According to r2SCANh, K7NdIrTa7O24 in P1 has an energy of formation of -2.85 eV/atom.
At the PET-OMat, by classical dynamics level, Ni4VW3O16 in P2 (element: O, temperature: 1200, vacancies: 2) shows an activation energy of O's diffusion with 2% of its sites empty, in dynamics under a universal potential of 0.75 eV.
According to r²SCAN, GeB2O4 in Pna21 has a net moment of 0.00 μB/atom.
According to HSE06, Li6TeS2 in Immm has a theoretical band gap of 3.23 eV.
According to vdW-DF-cx, TaSeBr in C2/m has a volume of 23.0 Å³/atom.
According to r²SCAN, Cs2NaGdH2F4 in P-3m1 (remark: the magnetic order is undecided) has a largest atomic moment of 6.84 μB, a magnetisation of 0.43 T and a lead of parallel spins over the best other order of 0.0 meV per magnetic atom.
At the r²SCAN level, RbBa2VO5 in I4/mcm shows a shear modulus of 31 GPa and a Young's modulus of 78 GPa.
At the r2SCAN+rVV10 level, Dy2NF2 in P-3m1 (remark: 4f levels left out) shows a theoretical band gap of 0.00 eV.
According to r2SCAN+rVV10, CdBe4Te5 in R3m has a volume of 24.6 Å³/atom.
According to r2SCAN+rVV10, Zn2(OH)3Cl in Pnma has an energy of formation of -1.36 eV/atom.
At the r²SCAN level, Sr3V2O8 in R-3m shows a depth of the self-trapped hole's level of 2.27 eV and a hole self-trapping energy of 0.82 eV.
At the r²SCAN level, the (001) face of Ca3VAs3 in Pnma shows an adsorption energy of whole NH3 in r2SCAN of -0.88 eV.